First-principles data

ordered CdSnAs1.5P0.5 (C2), temperature: 300 by Boltzmann equation in PET-MAD, on a structure that the potential relaxed and DFT didn't -> mean lattice thermal conductivity at 300 K by the Boltzmann equation in a learned potential 10.53 W/(m K), lattice thermal conductivity in its best direction at 300 K by the Boltzmann equation in a learned potential 11.46 W/(m K), lattice thermal conductivity in its worst direction at 300 K by the Boltzmann equation in a learned potential 9.79 W/(m K), ratio of the best direction's lattice thermal conductivity to the worst's at 300 K by the Boltzmann equation in a learned potential 1.17, mean lattice thermal conductivity with one isotope of each element at 300 K by the Boltzmann equation in a learned potential 10.71 W/(m K), mean width of the phonons, as a share of their frequency, at 300 K by the Boltzmann equation in a learned potential 1.43 %
Al4TiO8 (C2/m), temperature: 300 by Boltzmann equation in PET-MAD, on a structure that the potential relaxed and DFT didn't -> mean lattice thermal conductivity at 300 K by the Boltzmann equation in a learned potential 14.48 W/(m K), lattice thermal conductivity in its best direction at 300 K by the Boltzmann equation in a learned potential 25.42 W/(m K), lattice thermal conductivity in its worst direction at 300 K by the Boltzmann equation in a learned potential 7.63 W/(m K), ratio of the best direction's lattice thermal conductivity to the worst's at 300 K by the Boltzmann equation in a learned potential 3.33, mean lattice thermal conductivity with one isotope of each element at 300 K by the Boltzmann equation in a learned potential 14.54 W/(m K), mean width of the phonons, as a share of their frequency, at 300 K by the Boltzmann equation in a learned potential 2.02 %